DFT results

Compound & Case & Theory & Remark & Bader charge of the reacting W atom at the transition state [e] & Bader charge of the reacting Al atom at the transition state [e] & Bader charge of the reacting C atom at the transition state [e] \\
\hline
clean tungsten (110) surface & reaction AlMe2(OiPr) → AlMe(OiPr)* + Me* (AlMe2(OiPr) = isopropoxodimethylaluminium) at a full inhibitor layer of aniline (bound by aniline → C6H6N* + ½ H2; 2.7 per nm²), 1.48 nm² cell & r2SCAN+rVV10 & an unconfirmed saddle; the inhibitors move aside, over an unknown barrier & 0.22 & 2.19 & -0.65 \\